DFT results

Calculations on Cs3Li2I5 (Imm2) with MACE-MPA-0 (machine-learned potential) yield a formation energy of -1.54 eV/atom.

Calculations on Zr4LiCu (Cmmm) with MACE-MPA-0 (machine-learned potential) yield a formation energy of -0.01 eV/atom.

With SevenNet-0 (machine-learned potential), we obtain for YZrB4 (Immm) a volume of 11.1 Å³/atom.

Calculations on Sc4InAlN6 (C2/m) with PBEsol yield a transverse speed of sound in a polycrystal of 5.268 km/s and an elastic Debye temperature of 782.1 K.